hexagonal CsScS2 (P6_3/mmc, hexagonal) was studied in RPA@r2SCAN, where its E_f equals -2.06 eV/atom. Ga3B2As4Sb (Cm) was studied in BEEF-vdW (remark: doubtful: it includes the strain energy of another functional's geometry), where its E_f equals -0.03 eV/atom. Within SCAN, BaCu2SiTe4 (I222) (remark: doubtful: it includes the strain energy of another functional's geometry) is found to have an E_f of -0.51 eV/atom. Within PBEsol, monoclinic Ti3Te4 (C2/m, monoclinic) is found to have an E_f of -0.77 eV/atom. Within HSE06, monoclinic FePd4Ni4 (C2/m, monoclinic) (remark: doubtful: it includes the strain energy of another functional's geometry) is found to have an E_f of -0.23 eV/atom. CuCo5 (C2/m) was studied in LDA (remark: doubtful: it includes the strain energy of another functional's geometry), where its E_f equals 0.07 eV/atom. Within PBEsol, tetragonal Fr2CuCl5 (P4/mmm, tetragonal) is found to have an E_f of -1.21 eV/atom. Within HSE06, tetragonal TiRh4Al5 (P4/mmm, tetragonal) (remark: doubtful: it includes the strain energy of another functional's geometry) is found to have an E_f of -1.17 eV/atom. Within HSE06, trigonal Y2STeH2 (P-3m1, trigonal) (remark: doubtful: it includes the strain energy of another functional's geometry) is found to have an E_f of -1.50 eV/atom. Ta2TiSi2C5 (P3m1) (P3m1 order with 30% unlike pairs) was studied in OFR2 (remark: doubtful: it includes the strain energy of another functional's geometry), where its E_f equals -0.11 eV/atom. orthorhombic Al7N3P3As (Imm2, orthorhombic) was studied in PET-OMAD-S (machine-learned potential), where its E_f equals -0.70 eV/atom. tetragonal B5N4P (I-4m2, tetragonal) was studied in MACE-MPA-0 (machine-learned potential) (remark: doubtful: it relaxed to a cell whose proportions differ from the given one's by over 8%), where its E_f equals -0.82 eV/atom. Within r2SCAN+D3(BJ), monoclinic TaPt2S3Se3 (Cm, monoclinic) is found to have an E_f of -0.61 eV/atom. Within r2SCAN, trigonal ordered GaP0.375Sb0.625 (P3m1, trigonal) is found to have an E_f of -0.25 eV/atom. Within rev-vdW-DF2, trigonal ordered W0.5Mo0.5S0.5Te1.5 (P3m1, trigonal) is found to have an E_f of -0.31 eV/atom. tetragonal Mg2AuAlTe4 (I-42m, tetragonal) was studied in HSE06, where its E_f equals -0.71 eV/atom. tetragonal V7Mn (I4/mmm, tetragonal) was studied in HSE06, where its E_f equals 0.12 eV/atom. Within r2SCAN+D3(BJ), Bi4Zr3O12 (I4/mmm) is found to have an E_f of -2.34 eV/atom. rhombohedral TaV2MoO6 (R3, rhombohedral) was studied in LDA (remark: doubtful: it includes the strain energy of another functional's geometry), where its E_f equals -2.55 eV/atom. Within r2SCAN+rVV10, monoclinic C7F5N (Pc, monoclinic) is found to have an E_f of -0.53 eV/atom. Within PBEsol, rhombohedral Ti2InC (R3m, rhombohedral) is found to have an E_f of -0.74 eV/atom. Within PBEsol, trigonal GeMn2F6 (P-31m, trigonal) is found to have an E_f of -2.15 eV/atom. Within r2SCAN, hexagonal Zr6IrSe2 (P-62m, hexagonal) is found to have an E_f of -0.92 eV/atom. tetragonal ordered ZnGe0.5Si0.5N2 (I-4, tetragonal) was studied in RPA@r2SCAN, where its E_f equals -0.62 eV/atom.